Calculated properties

When Si_{i} in zirconium disilicide [Cmcm, orthorhombic] is calculated with RPBE + dilute-defect thermodynamics (remark: not checked against measurements), the E_f,eff (low T, stoichiometric composition) is 2.83 eV.
When the reaction Ti(N(CH3)2)2(NH2)* → Ti(N(CH3)2)2* + NH2* on N/Ti-terminated TiN(100) is calculated with rev-vdW-DF2, the length of the breaking Ti-N bond in the transition state is 3.31 angstrom, the magnitude of the imaginary vibrational wavenumber at the saddle point, slab kept rigid is 103 cm-1, the net QTAIM charge on the adsorbate in the transition state is -0.54 e and the ZPE correction to Ea,fwd is -0.01 eV.
When an In atom (bonded to 6 O at 2.11 to 2.35 Å) in amorphous 1:2:1 indium-gallium-zinc oxide (defect-free, quenched sample 1) is calculated with HSE06 on r2SCAN geometries (remark: such values missed their lab check, which had only other elements; a learned potential made the glass), the ¹¹⁵In nuclear quadrupole coupling constant (C_Q) is 217 MHz.
When a free-standing (01-12) film of 14 cation layers cut from α (corundum, R-3c) Ga2O3 (indexed on a 5.0 × 5.0 × 13.4 Å cell, bare) is calculated with LDA on r2SCAN+rVV10 geometries (remark: not checked against measurements), the specific surface energy (mean of both faces) is 1.60 J/m2, the energy relative to the bulk β (C2/m) phase is 183.2 meV per cation, the energy of the crystal that it was cut from relative to the bulk β (C2/m) phase is -6.1 meV per cation and the size of the vacuum-level shift from one face to the other is 0.00 eV.